With WC, we obtain for Au₄Sc in I4/m, #87 a volume of 17 Å³ per atom. Calculations on FrK2F3 in P-3m1 (+2.4% uniaxial strain along [0001]) with DFT-r2SCAN yield a volume of 22 Å³ per atom.